Q: What does r²SCAN+rVV10 give for the reaction N-H* + Ge2H6 → N-GeH2(GeH3)* + H2 on amorphous Si$_3$N$_4$ with 4.3×10¹⁴ cm⁻² NH$_2$ and 4.3×10¹⁴ cm⁻² NH (supercell area of 1.16 nm²) (remark: one patch of a glass that a learned potential made; the slab has a lower form)?
A: The net Bader charge of the reacting N atom at the TS is -1.62 e and the net Bader charge of the reacting Ge atom at the TS is 1.16 e.

Task: estimate the r²SCAN+rVV10 result for the reaction aniline → NHPh* + H* (dissociative adsorption) on uncovered W(110) surface (surface supercell of 1.13 nm²).
Answer: net Bader charge of the reacting N atom at the saddle point -1.19 e and net Bader charge of the reacting H atom at the saddle point 0.02 e

Task: estimate the r²SCAN+rVV10 result for the reaction N-H* + RuCpEt(CO)2 → N-Ru(C5H5)(CO)2* + C2H6 (RuCpEt(CO)2 = dicarbonyl(cyclopentadienyl)(ethyl)ruthenium) on AlN(0001), with NH2 on three in four of the top Al atoms and NH3 on the rest (1.00 nm² cell) (remark: the polar slab has an unscreened field).
Answer: net Bader charge of the reacting N atom at the TS -1.50 e, net Bader charge of the reacting H atom at the TS 0.30 e, net Bader charge of the reacting Ru atom at the TS 0.90 e and net Bader charge of the reacting C atom at the TS -0.35 e

Task: estimate the r²SCAN+rVV10 result for the reaction H* + H* → H2(g) (recombinative desorption) at two bonded surface atoms (Ga-H and N-H) on otherwise clean GaN(11-20) (1.14 nm² cell).
Answer: net Bader charge of the reacting N atom at the saddle point -1.58 e and net Bader charge of the reacting Ga atom at the saddle point 1.61 e

Task: estimate the r²SCAN+rVV10 result for the reaction [C6H6N]* + Mo(CO)6 → [C6H6N]Mo(CO)5* + CO at a full inhibitor layer of aniline (bound by aniline + OH* → C6H6N* + H2O; 4.5 per nm²), less one molecule per cell, on amorphous Al$_2$O$_3$ surface with an OH density of 7.2 nm⁻² (supercell area of 1.11 nm²) (remark: one patch of a glass that a learned potential made; the slab has a lower form).
Answer: net Bader charge of the reacting N atom at the TS -1.48 e, net Bader charge of the reacting Mo atom at the TS 1.46 e and net Bader charge of the reacting C atom at the TS 1.11 e